r2SCAN predicts that Ge on Si's site next to interstitial Si in diamond cubic Si (space group Fd-3m) (net spin 1 μB at charge +1 and 0 μB at charge 0, in a metastable form at charge +1) (remark: it has rearranged away from the named sites; one charge is never the lowest (negative U)) has a ΔQ (+1/0) of 4.91 amu^½ Å and a maximum ionic displacement between the +1 and 0 charge states of 0.65 angstrom.
HISS gives O on N's site next to interstitial H in wurtzite GaN (space group P63mc) (net spin 1 μB at charge +1 and 0 μB at charge 0, in a metastable form at charge 0) (remark: one charge is never the lowest (negative U); the pair isn't bound at some charges) a ΔQ (+1/0) of 2.57 amu^½ Å and a maximum ionic displacement between the +1 and 0 charge states of 0.54 angstrom.
r2SCAN predicts that B$_\text{i}$ in BN (space group F-43m, cubic) (total spin moment of 1 μB in the +2 charge state and 0 μB in the +1 charge state) (remark: one charge is never the lowest (negative U)) has a ΔQ (+2/+1) of 3.97 amu^½ Å and a maximum ionic displacement between the +2 and +1 charge states of 0.89 angstrom.
HISS gives a nearest-neighbor V$_\text{O}$–Y$_\text{Al}$ pair in α-Al$_2$O$_3$ (total spin moment of 1 μB in the +3 charge state and 0 μB in the +2 charge state) a ΔQ (+3/+2) of 1.77 amu^½ Å and a maximum ionic displacement between the +3 and +2 charge states of 0.18 angstrom.
HSE06 predicts that a nearest-neighbor V$_\text{Si}$–Zr$_\text{Si}$ pair in α-quartz SiO$_2$ (space group P3$_2$21, trigonal) (total spin moment of 1 μB in the +1 charge state and 0 μB in the 0 charge state) has a ΔQ (+1/0) of 4.49 amu^½ Å and a maximum ionic displacement between the +1 and 0 charge states of 0.28 angstrom.
r2SCAN gives Pt on Zr's site in monoclinic ZrO2 (space group P21/c) (net spin 0 μB at charge 0 and 1 μB at charge -1) (remark: one charge is never the lowest (negative U)) a ΔQ (0/-1) of 2.12 amu^½ Å and a maximum ionic displacement between the 0 and -1 charge states of 0.27 angstrom.
HISS gives O on N's site next to a vacancy of N in β-Si3N4 (space group P63/m) (on the N site with 3 Si neighbours at a mean 1.73 Å and the N site with 3 Si neighbours at a mean 1.74 Å, net spin 1 μB at charge +1 and 0 μB at charge 0) (remark: one charge is never the lowest (negative U)) a ΔQ (+1/0) of 1.71 amu^½ Å and a maximum ionic displacement between the +1 and 0 charge states of 0.18 angstrom.
HISS predicts that S$_\text{Zn}$ in cubic ZnS (total spin moment of 0 μB in the 0 charge state and 1 μB in the -1 charge state) has a ΔQ (0/-1) of 6.71 amu^½ Å and a maximum ionic displacement between the 0 and -1 charge states of 0.59 angstrom.